a Ge vacancy near the interface of HfO2 on Ge(001) (1.8 Å into the Ge from interface 1, the upper (001) face of Ge against HfO2, at a site bonded to 4 Ge) was studied in HSE (remark: one site in one model; a metastable level; includes a wider rearrangement of the stack; not converged with the cell's size; this method missed its lab check), where its transition level above valence band of Ge (0/-1) equals 0.05 eV, its transition level below conduction band of Ge (0/-1) equals 0.61 eV, its transition level above valence band of amorphous HfO2 (0/-1) equals 1.92 eV, its transition level below conduction band of amorphous HfO2 (0/-1) equals 3.63 eV, its transition level above valence band of Ge (-1/-2) equals 0.35 eV and its transition level below conduction band of Ge (-1/-2) equals 0.32 eV.
a V_O–N complex near the Ge(001)/Al2O3 interface (0.4 Å into the amorphous Al2O3 from interface 1, the upper (001) face of germanium against Al2O3) was studied in TASK (remark: one site in one model; one charge is only metastable; the same calculation in HSE06 missed its lab check), where its transition level above valence band of Ge (+1/0) equals -0.17 eV.
H_i in the interfacial region of GeO2 on Ge(111) (5.8 Å from interface 1 in a-GeO2, bonded to 1 O for q = +1 and to 1 O for q = -1) was studied in HISS (remark: one site in one model; one charge is only metastable; includes a wider rearrangement of the stack; the H stays a proton, with its electrons on the stack's own atoms; its depth differs with its charge; the same calculation in HSE06 missed its lab check), where its transition level above valence band of Ge (+1/0) equals 1.53 eV and its transition level above valence band of Ge (+1/-1) equals 1.08 eV.